DFT results

Compound; System; Method; Remark; ΔE per added surface charge pair vs. the bare slab (ΔE < 0 is favorable) [eV]
a free-standing (001) film of 6 cation layers cut from polar orthorhombic (Pca21) ZrO2; polar axis c, with 1 × (O²⁻ added on the positive face and O²⁻ taken off on the negative face) per 27 Å² cell, faces named by its polarization as cut; r2SCAN+rVV10; "not checked against measurements; the film left that phase as it relaxed, and what it became depends on the search; rough, as the bare film leaves this phase"; 0.073